compound	space group	case	functional	result
Ti2HfCN2	P3m1, No. 156	-	revTPSS	electronic DOS in a window of about ±0.4 eV centered on the Fermi energy 0.349 states/eV per atom
GeSe	-	two-dimensional (2D) nanosheet	HSE06@PBE	E_vac − E_VBM 4.80 eV
Ti4HfCN4	R3m	Se substituting for N (site 2 of 4), 8.33% Se	PBE	electronic DOS in a window of about ±0.4 eV centered on the Fermi energy 0.403 states/eV per atom
Pt6Si3Ge	C2/m	-	PBE	electronic DOS in a window of about ±0.4 eV centered on the Fermi energy 0.362 states/eV per atom; energy of mixing ΔE_mix (reference states: Pt3Ge2 and Pt3Si2, both in space group Cmcm) -4.198 meV atom⁻¹